Calculated properties

r2SCAN+rVV10 run on WCl₅ on an otherwise clean Rh(111) surface, molecular adsorbate, areal density 1.01 nm⁻² (remark: the clean slab may have lower forms; at best metastable, as a reacted form is lower in r2SCAN+rVV10) finished: min. d(W–Rh), adsorbate W to surface Rh = 2.44 angstrom, min. d(Cl–Rh), adsorbate Cl to surface Rh = 2.37 angstrom, largest W-Cl bond length change, adsorbed minus free molecule = 0.312 angstrom